## wurtzite gallium nitride (P6_3mc), Ag substitutional on Ga, charge +1, spin 3/2, about C3v symmetry, nucleus: Ga with 4 N at 1.93 to 1.96 Å, 3.24 Å from the atom with the most spin, mean of 3 alike
r²SCAN on HSE06 geometries results
quadrupole coupling eQVzz/h of ⁶⁹Ga: 10.5 MHz
net spin on the atom (in its Voronoi cell): -0.001 electrons

## beta-gallium oxide (C2/m), complex formed by a Ge substitutional on Ga and a Ti substitutional on Ga, charge +1, spin 1/2, on the Ga site with 4 O at a mean 1.84 Å and the Ga site with 6 O at a mean 2.00 Å, about C1 symmetry, nucleus: Ga with 6 O at 1.93 to 2.07 Å, 3.05 Å from the atom with the most spin
r²SCAN on HSE06 geometries results
quadrupole coupling eQVzz/h of ⁶⁹Ga: 7.07 MHz
net spin on the atom (in its Voronoi cell): 0.010 electrons